Calculated properties

hexagonal CdSe, at 6 GPa | r2SCAN+D4 | theoretical direct gap E_g,dir 1.319 eV; vs observed: CdSe (P63mc) at ambient pressure: band gap = 1.7 eV (bulk)